First-principles data

crystal	symmetry	functional	mean atomic volume [Å³/atom]
LaAc4	P63/mmc	r²SCAN+rVV10	43.0